Simulation summary

Within PBEsol on HSE06 geometries, a gallium-on-nitrogen antisite defect (Ga(N)) in wurtzite GaN (charge +3, spin 1/2, about Cs symmetry, nucleus: Ga with 3 N at 1.88 to 1.93 Å and 1 Ga at 2.38 Å, 2.38 Å from the atom with the most spin) (remark: this charge is never the stable one) is found to have a ⁶⁹Ga quadrupole coupling constant of 50.9 MHz and a N↑ − N↓ in the atom's Voronoi cell of 0.101 electrons. A germanium–vacancy defect pair (Ge(Ga)–v(Ga)) in β-Ga2O3 (charge -1, spin 1/2, on the Ga site with 4 O at a mean 1.84 Å and the Ga site with 4 O at a mean 1.84 Å, about Cs symmetry, nucleus: Ga with 6 O at 1.91 to 2.05 Å, 2.05 Å from the atom with the most spin, mean of 2 alike) was studied in DD-PBE0 on HSE06 geometries (remark: this charge is never the stable one), where its ⁶⁹Ga quadrupole coupling constant equals 11.8 MHz and its N↑ − N↓ in the atom's Voronoi cell equals -0.005 electrons.